{"compound": "subsurface interstitial S under the Pd(111) surface", "system": "1.7 S atoms/nm², most stable site 2.15 to 4.3 Å deep", "method": "r2SCAN+rVV10 on rescaled rev-vdW-DF2 geometries", "remark": "the same calculation in rev-vdW-DF2 missed its lab check on pure metals", "absorption energy (μ_S = E(H₂S) − E(H₂), gas-phase references, exothermic negative) [eV]": 0.18, "energy relative to adsorbed S [eV]": 2.18}
{"compound": "subsurface interstitial F under the N-terminated ε-TaN(10-11) surface", "system": "1.2 F atoms/nm², most stable site up to 2.15 Å deep", "method": "BEEF-vdW on rescaled rev-vdW-DF2 geometries", "remark": "the same calculation in rev-vdW-DF2 missed its lab check on pure metals; metastable, as a structure with a displaced host atom lies lower", "absorption energy E_abs of F referenced to HF(g) − 1/2 H₂(g) (negative when exothermic) [eV]": 1.87, "energy relative to adsorbed F [eV]": 4.32}
{"compound": "H absorbed interstitially just under the Al-terminated Al₃Ti(110) surface", "system": "H areal density 1.4 nm⁻², energetically preferred site between 2.15 and 5 Å deep", "method": "RPBE on rescaled rev-vdW-DF2 geometries", "remark": "the same calculation in rev-vdW-DF2 missed its lab check on pure metals", "dissociative absorption energy of gaseous H₂ per H atom (negative for exothermic uptake) [eV]": 0.25, "energy relative to adsorbed H [eV]": 0.25}
{"compound": "atomic carbon incorporated interstitially just below the Al-terminated (001) facet of θ-CuAl₂", "system": "C areal density 1.4 nm⁻², energetically preferred site between 2.15 and 5 Å deep", "method": "BEEF-vdW on rescaled rev-vdW-DF2 geometries", "remark": "the same calculation in rev-vdW-DF2 missed its lab check on pure metals", "absorption energy E_abs (C from gaseous CH₄ minus 2 H₂, negative values exothermic) [eV]": 2.63, "energy relative to adsorbed C [eV]": 0.52}
{"compound": "subsurface interstitial N under the Ti(0001) surface", "system": "1.9 N atoms/nm², most stable site up to 2.15 Å deep", "method": "BEEF-vdW on rescaled rev-vdW-DF2 geometries", "remark": "the same calculation in rev-vdW-DF2 missed its lab check on pure metals; magnetic, but relaxed without spin", "absorption energy of N relative to NH₃(g) − 3/2 H₂(g) (negative = exothermic) [eV]": -2.38, "energy relative to adsorbed N [eV]": -0.42}
{"compound": "interstitial Si atom beneath the Cu(100) surface", "system": "Si areal density 1.7 nm⁻², energetically preferred site between 2.15 and 4.3 Å deep", "method": "BEEF-vdW on rescaled rev-vdW-DF2 geometries", "remark": "the same calculation in rev-vdW-DF2 missed its lab check on pure metals; metastable, as a structure with a displaced host atom lies over 1 eV lower", "absorption energy (Si taken from solid Si, negative if exothermic) [eV]": 2.27, "energy relative to adsorbed Si [eV]": 2.03}
{"compound": "subsurface interstitial S under the Ni-terminated δ-Ni₂Si(100) surface", "system": "b < a < c setting, S coverage 1.9 nm⁻², lowest-energy site ≤ 2.15 Å deep", "method": "rev-vdW-DF2", "remark": "this method missed its lab check on pure metals; the clean slab may be magnetic; a host atom moved far off its site", "absorption energy (μ_S = E(H₂S) − E(H₂), gas-phase references, exothermic negative) [eV]": 0.89}
{"compound": "interstitial B atom beneath the Rh(100) surface", "system": "B areal density 1.7 nm⁻², energetically preferred site between 2.15 and 4.3 Å deep", "method": "RPBE on rescaled rev-vdW-DF2 geometries", "remark": "the same calculation in rev-vdW-DF2 missed its lab check on pure metals", "absorption energy of B relative to BH₃(g) − 3/2 H₂(g) (negative = exothermic) [eV]": -1.17, "energy relative to adsorbed B [eV]": 0.93}
{"compound": "interstitial P atom beneath the Ir(100) surface", "system": "P areal density 1.7 nm⁻², energetically preferred site between 2.15 and 4.3 Å deep", "method": "rev-vdW-DF2", "remark": "this method missed its lab check on pure metals; the real surface reconstructs, unlike this one; a host atom moved far off its site", "absorption energy of P relative to PH₃(g) − 3/2 H₂(g) (negative = exothermic) [eV]": 1.59}
{"compound": "interstitial P atom beneath the Pt(111) surface", "system": "P coverage of 2.1 atoms/nm², most favorable site at most 2.15 Å beneath the surface", "method": "BEEF-vdW on rescaled rev-vdW-DF2 geometries", "remark": "the same calculation in rev-vdW-DF2 missed its lab check on pure metals", "absorption energy of P relative to PH₃(g) − 3/2 H₂(g) (negative = exothermic) [eV]": -1.44, "energy relative to adsorbed P [eV]": 0.77}
{"compound": "interstitial H atom beneath the Mo(111) surface", "system": "H coverage of 1.9 atoms/nm², most favorable site at most 2.15 Å beneath the surface", "method": "rev-vdW-DF2", "remark": "this method missed its lab check on pure metals", "dissociative absorption energy of gaseous H₂ per H atom (negative for exothermic uptake) [eV]": 0.50, "energy relative to adsorbed H [eV]": 1.09}
{"compound": "B absorbed interstitially just beneath the NiSi(010) surface with Ni/Si termination", "system": "axis order b < a < c, 1.7 nm⁻² of B, most stable site (depth 2.15–4.3 Å)", "method": "rev-vdW-DF2", "remark": "this method missed its lab check on pure metals", "absorption energy of B relative to BH₃(g) − 3/2 H₂(g) (negative = exothermic) [eV]": 0.72, "energy relative to adsorbed B [eV]": 1.18}